Simulation summary

## Ti4VGa3 [I4/mmm], substitutional aluminum on the gallium site (Al_Ga) (8-fold site), 1 of 12 replaced
r2SCAN+SOC results
energy of substitution: 0.19 eV

## SnGe12Si [R3m], neutral Ge vacancy (site 7 of 12), 42-atom cell, from the pure elements
PET-OMAD-S (machine-learned potential) results
energy of formation: 2.40 eV